| Crystal | Case | Method | Result |
|---|---|---|---|
| gas-phase reaction Ir(acac)3 → Ir(acac)2 + acac | acac: acetylacetonato | PBE0-D3(BJ) | reactant Ir-O distance to the leaving group 2.001 angstrom; summed Wiberg-Mayer bond order to the departing ligand 0.88; atoms-in-molecules (AIM) charge on the leaving ligand in the reactant -0.56 e; electronic dissociation energy to unrelaxed fragments 559 kJ mol⁻¹ |
| the gas-phase reaction Ir(tfac)3 → Ir(tfac)2 + tfac | tfac: trifluoroacetylacetonato | PBE0-D3(BJ) | reactant Ir-O distance to the leaving group 1.998 angstrom; summed Wiberg-Mayer bond order to the departing ligand 0.89; atoms-in-molecules (AIM) charge on the leaving ligand in the reactant -0.56 e; electronic dissociation energy to unrelaxed fragments 559 kJ mol⁻¹ |
| gas-phase reaction Ir(dmap)3 → Ir(dmap)2 + dmap | dmap: 1-dimethylamino-2-propoxo | PBE0-D3(BJ) | reactant Ir-O distance to the leaving group 1.994 angstrom; reactant Ir-N distance to the leaving group 2.215 angstrom; summed Wiberg-Mayer bond order to the departing ligand 0.90; atoms-in-molecules (AIM) charge on the leaving ligand in the reactant -0.43 e; electronic dissociation energy to unrelaxed fragments 505 kJ mol⁻¹ |
| the gas-phase reaction Ir(thd)(C2H4)2 → Ir(C2H4)2 + thd | thd: 2,2,6,6-tetramethyl-3,5-heptanedionato | PBE0-D3(BJ) | reactant Ir-O distance to the leaving group 2.026 angstrom; summed Wiberg-Mayer bond order to the departing ligand 0.75; atoms-in-molecules (AIM) charge on the leaving ligand in the reactant -0.59 e; electronic dissociation energy to unrelaxed fragments 572 kJ mol⁻¹ |